Computed values

| Formula | Space group | System | Method | Remark | Result |
|---|---|---|---|---|---|
| Sn monovacancy in a freestanding 1T-phase SnS2 monolayer | - | - | r2SCAN+rVV10 + SOC | the same atoms are lower as another defect; such values missed their lab check | (0/-1) level relative to the valence band maximum 1.96 eV; (0/-1) level's depth below the conduction band minimum 0.00 eV; ε(0/-1) vs. vacuum -5.15 eV; (+2/0) level relative to the valence band maximum 0.25 eV; (+2/0) level's depth below the conduction band minimum 1.71 eV; ε(+2/0) vs. vacuum -6.86 eV |
| amorphous SiO2 with 4.1 OH per nm² | - | etch step (*O)3Si(OH) + HF(g) → (*O)2SiF(OH) + *OH (HF breaking the Si-O back bond), at a site where one Si atom starts bonded to O at 1.59, O at 1.61, O at 1.64, O at 1.65 Å, 1.45 nm² cell | ωB97M-V//r2SCAN+rVV10 with a CCSD(T) cluster correction | r2SCAN+rVV10 missed its lab check on barriers; a higher saddle may lie on the way; one patch of a glass that a learned potential made; one site of one small amorphous model; the surface is metastable, as it has a lower form | E(TS) − E(adsorbed state) 1.47 eV; ΔE_TS (relative to the separated reactants) 0.87 eV; E_b,rev 0.98 eV |
| yttrium aluminum garnet (Y3Al5O12) | - | copper interstitial | r2SCAN with HSE06 band edges + a polaron self-interaction correction | a lower state may be missing; less sure for a partly filled d or f shell; the host's gap may be too narrow | (+1/0) level relative to the valence band maximum 5.63 eV; (+1/0) level's depth below the conduction band minimum 0.62 eV |
| Mo2As3 | C2/m | r2SCAN-optimized geometry with lattice parameters b < c < a | LAK + Boltzmann transport with a constant mean free path | the same calculation in r2SCAN missed its lab check; a component's sign depends on the scattering that is assumed; so anisotropic that a polycrystal's value can lie far from the mean | ordinary ⟨R_H⟩ (295 K, B → 0, orientation average) 6.32 ×10⁻¹⁰ m³/C |
| RuH(PF3)2(a) → RuH(PF3)(a) + PF3(a) at the Al-terminated RuAl(100) surface | - | - | harmonic transition-state theory on optB88-vdW//rev-vdW-DF2 | the same calculation in rev-vdW-DF2 missed its lab check on barriers; only an estimate, as no saddle converged | log10 k_fwd (s⁻¹) at 200 °C -6.4; log10 k_fwd (s⁻¹) at 300 °C -2.8; log10 k_fwd (s⁻¹) at 400 °C -0.3 |
| Au_i in amorphous W2C | - | geometry-optimized from the largest cavities, site average | PBEsol on r2SCAN geometries | the same calculation in r2SCAN missed its lab check; a learned potential made the glass; the glass settled further at some sites; single hops understate the barrier to diffusion | lowest single-hop migration barrier 2.19 eV; solution energy at the transition state of the lowest-barrier hop (bulk Au reference) 4.13 eV |
| low-density a-InGaZnO4 model with ρ = 5.53 g·cm⁻³ | - | In atom (bonded to 5 O; to 6 O without the defect; 2.70 Å from the defect) at an O vacancy (charge 0; the missing O was bonded to 2 In and 1 Ga; nearest metals Ga at 1.8 Å, In at 1.8 Å, In at 2.7 Å, Ga at 2.9 Å and Zn at 3.3 Å) | HSE06 on r2SCAN geometries | such values missed their lab check, which had only other elements; a learned potential made the glass | QCC C_Q for In-115 249 MHz |
| free-standing (101) slab of polar orthorhombic (Pca21) ZrO2 with 8 cation layers | - | 37 Å² surface cell with 3 O chemisorbed on each side in a peroxide configuration, polar along [001] | r2SCAN+rVV10 | not checked against measurements | out-of-plane distance between metal-ion layers 7 and 8, numbered from the positively poled face 1.787 angstrom |
| reaction AlCpI* → AlI* + (Cp)* on Al/Ir-terminated IrAl(110) | - | - | rev-vdW-DF2 | this method puts whole depositions too far uphill | surface reaction energy ΔE, each adsorbate in its own cell 0.22 eV |
| SiCl3F/PtSi(011), Si-terminated, axes b < a < c | - | - | r2SCAN+rVV10//rev-vdW-DF2 | the same calculation in rev-vdW-DF2 missed its lab check | adsorption energy E_ads (negative = bound) -0.42 eV; formation energy (gas-phase reference states: HF, SiH4, HCl, H2) -4.29 eV |
| SiCl3CH3 on Si-terminated NiSi2(111) | - | - | r2SCAN+rVV10//rev-vdW-DF2 | the same calculation in rev-vdW-DF2 missed its lab check | adsorption energy E_ads (negative = bound) -0.43 eV; formation energy (gas-phase reference states: CH4, SiH4, HCl, H2) -2.92 eV |
| gas-phase dissociative electron attachment e⁻ + SiMe2(OMe)2 → SiMe(OMe)2 + CH3⁻ | - | - | PBE0-D3(BJ)//ωB97X-D3(BJ) | not checked against measurements | thermodynamic threshold energy at 0 K 3.99 eV |